orthorhombic bismuth metasilicate [Cmc2₁] | DFT (r2SCAN) | n-type DOS effective mass: 0.68 m_0 | Nc at 300 K: 1.4e+19 cm^-3 | splitting between the lowest and second-lowest conduction bands: 0.92 eV | mh: 1.6 m_0 | hole DOS effective mass: 2.1 m_0 | effective density of states in the valence band at 300 K: 7.7e+19 cm^-3